Task: estimate the r2SCAN meta-GGA result for LaIn2BiTe2S2 in P2/m.
Answer: formation energy -0.86 eV/atom

Task: estimate the DFT (PBEsol) result for CaC4S4 in I4_1/amd.
Answer: formation energy 0.05 eV/atom

Q: What does DFT (PBEsol) give for Sn2Bi2Te5 in P-3m1 (remark: doubtful: it includes the strain energy of another functional's geometry)?
A: The formation energy is -0.25 eV/atom.

Q: What does HSE06 hybrid DFT give for LiRhGa2 in Fm-3m (remark: doubtful: it includes the strain energy of another functional's geometry)?
A: The formation energy is -0.67 eV/atom.